Computed values

Formula & Space group & Method & Result \\
\hline
Na$_{2}$CaSi$_{3}$B$_{3}$ & P6$_{3}$/mcm & r2SCAN & density 2.38 g/cm³; energy above competing phases 109 meV/atom; cohesive energy 4.27 eV/atom; states at Fermi level 0.16 per eV per atom \\
Sc$_{6}$Pd$_{6}$CuAl$_{16}$ & Immm & r2SCAN & volume 16.4 Å³ per atom \\